Simulation summary

ωB97X-D3(BJ) run on saddle point for the gas-phase SiHCl3 + (CH3)3CNH2 → SiHCl2NHC(CH3)3 + HCl protonolysis reaction, singlet path finished: magnitude of ν_imag = 113 cm-1, sum of Hirshfeld charges on the atoms of the first reactant = -0.33 e
optB86b-vdW on r²SCAN geometries run on TiSi2 (Cmcm), dissolved Ga, rich limits set by the pure elements or spontaneous vacancies, ignoring other compounds (remark: the same calculation in r2SCAN missed its lab check) finished: Ti-rich equilibrium activation enthalpy of diffusion via V_Si, with its most stable site as the zero of energy = 0.72 eV, equilibrium activation energy Q for diffusion via Si vacancies in the Si-rich limit, measured from its lowest-energy site = 1.57 eV
rev-vdW-DF2 run on Cu in place of one Si atom 3.4 Å below the Si/Ti-terminated TiSi(210) surface, axes b < c < a finished: Cu z-coordinate relative to the top atoms of the clean slab (positive towards vacuum) = -3.37 Å, off-centre displacement of the copper atom = 0.04 Å, nearest-neighbor Cu–Si distance = 2.30 Å, nearest-neighbor Cu–Ti distance = 2.54 Å, Cu Bader charge = -1.14 e, maximal displacement magnitude among host atoms = 0.07 Å
HSE06 on r²SCAN geometries run on a-InGaO (In:Ga = 1:1), O atom (neighbours Ga at 1.85 Å (which has 4 O), Ga at 1.88 Å (5 O), In at 2.21 Å (5 O); 3.9 Å from the defect) at an O vacancy (charge +2; the missing O was bonded to 2 In and 1 Ga; nearest metals In at 2.1 Å, In at 2.7 Å, Ga at 3.0 Å, Ga at 3.0 Å and Ga at 3.2 Å) (remark: such values missed their lab check; a learned potential made the glass; includes a lasting rearrangement of the glass) finished: NQCC C_Q for ¹⁷O = -4.01 MHz, EFG asymmetry parameter η = 0.73
LC-ωPBE-D3(BJ)/SMD//B3LYP-D4 with no outer waters and a literature proton hydration energy run on the aqueous equilibrium [Ce(C2H3O2)2(H2O)6]⁺ ⇌ [Ce(C2H3O2)2(OH)(H2O)3] + 2 H2O + H⁺, ligand, in any protonation state: acetate (remark: the same calculation in ωB97M-V/SMD missed its lab check; the method's mean absolute error on like measurements is 4.1 log units) finished: pK_a at 25 °C = 10.5
transition-state theory on RPBE//r²SCAN+rVV10 run on bare Co(0001), reaction Me* + H* → CH4 (ligand's removal by adsorbed hydrogen; following CH4 → Me* + H*), 0.84 nm² cell (remark: not checked against measurements; a higher saddle may lie on the way) finished: decadic logarithm of the kinetic constant for passing over the barrier, k in s⁻¹, at 100 °C = 0.2, decadic logarithm of the kinetic constant for passing over the barrier, k in s⁻¹, at 200 °C = 3.1, decadic logarithm of the kinetic constant for passing over the barrier, k in s⁻¹, at 300 °C = 5.0, decadic logarithm of the kinetic constant for passing over the barrier, k in s⁻¹, at 400 °C = 6.4
HSE06 on r²SCAN geometries run on amorphous InGaZnO_x (In/Ga/Zn molar ratio 3/1/1), In atom (bonded to 5 O; 3.66 Å from the defect) at an O vacancy (charge +2; the missing O was bonded to 2 In and 2 Zn; nearest metals Zn at 2.2 Å, In at 2.5 Å, Zn at 2.6 Å, In at 2.7 Å and Zn at 3.6 Å) (remark: such values missed their lab check, which had only other elements; a learned potential made the glass) finished: quadrupole coupling constant C_Q of ¹¹⁵In = -230 MHz
r²SCAN+rVV10 run on regular As-As bond near the Al2O3/As-terminated In0.5Ga0.5As(001) interface, 1.2 Å into the In0.5Ga0.5As from interface 1, the upper As-terminated (001) face of In0.5Ga0.5As against Al2O3, total charge 0, reaction: among the atoms of As-As + HCl, a step that breaks As-As and As-H and forms As-As and As-H (remark: one path at one site in one model; a more direct path may be much lower; not checked against measurements) finished: forward barrier height = 1.63 eV, backward barrier = 2.39 eV
a mean-field microkinetic model on RPBE//rev-vdW-DF2 (worse than guessing on published processes) run on Ru deposition on an Ru(0001) substrate by thermal ALD with sequential exposures to Ru(MeNC(Me)NMe)2(CO)2 and HCOOH, doses: 10 Pa for 2 s then 100 Pa for 10 s, with 5 s purges, Me-amd: N,N'-dimethylacetamidinate (remark: this model missed its lab check; the precursor already loosens a ligand as it lands; the model has no sink for the precursor's carbon, so any that stays limits growth; no growth of Ru, with solid C favoured; that may be false, as this functional puts deposition too far uphill) finished: net Ru deposition per ALD cycle at 100 °C = 0.00 atoms/nm², net Ru deposition per ALD cycle at 200 °C = 0.00 atoms/nm²
rev-vdW-DF2 run on parallel bilayer of CdI2-type ZnBr2 on GaSe in AbbA CaB stacking, sites lettered from the bottom, anions in capitals, strained to a common lattice (remark: not checked against measurements) finished: absolute VBM position (referenced to the vacuum above) = -5.883 eV, CBM vs. vacuum (top surface) = -4.075 eV
r2SCAN meta-GGA run on a-GaZnO (Ga:Zn = 1:5), O atom (bonded to 1 Ga and 3 Zn; 3.21 Å from the defect) at an O vacancy holding two H (charge 0; as two H on metals; the missing O was bonded to 1 Ga and 3 Zn; nearest metals Ga at 1.6 Å, Zn at 2.1 Å, Zn at 2.2 Å, Zn at 3.0 Å and Zn at 3.5 Å) (remark: such values missed their lab check; a learned potential made the glass; includes a lasting rearrangement of the glass) finished: NQCC C_Q for ¹⁷O = 2.88 MHz, EFG asymmetry parameter η = 0.23
r2SCAN meta-GGA run on pure Au (fcc) Σ9 (221)[1-10] symmetric tilt boundary, pulled along its normal at 0 K with the lateral lattice held, 76-site bicrystal 5.8 Å across at its narrowest with boundaries 13 Å apart, 450 eV cutoff, strain counted from the clean bicrystal's length, tension positive finished: normal stress at 12% strain = 7.0 GPa, normal stress at 15% strain = 7.3 GPa, normal stress at 18% strain = 7.3 GPa